Calculated properties

1. La2MoO5 in I4/m, (101) surface, ending in O over La, from the bulk band edges: r2SCAN+U ionization potential 4.17 eV
2. Ag3AsSe3 in R3c, (11-20) surface, ending in Se over half a plane of As and Ag, from the bulk band edges: HSE ionization potential 5.09 eV
3. Co2Sn3Te3 in R-3, (10-11) surface, ending in half a plane of Sn2Te2 over SnTe2, from the bulk band edges: HSE ionization potential 5.08 eV
4. anti-Ruddlesden–Popper Ba4As2O, (001) slab, Ba-terminated, with As beneath, from the bulk band edges: r2SCAN+rVV10 ionization potential 3.25 eV